According to r2SCAN+rVV10, Ag2HfTe3 in C2/m (remark: another defect is cheaper) has an energy of the cheapest swap of two unlike atoms of 1.43 eV.